DFT results

A surface Mo atom (bonded to H and 10 Mo; level with the adsorbate-free surface's top heavy atom; one of 2 alike) beside reacted H2O (split into OH (on Mo) and H (on Mo)) on bare (110)-oriented molybdenum surface (surface coverage 0.89 nm⁻²) was studied in r2SCAN+rVV10 (remark: other products may be lower), where its d_Mo-H equals 2.07 Å, its min. Mo-Mo bond distance equals 2.63 Å and its Mo-Mo bond length (max) equals 3.17 Å.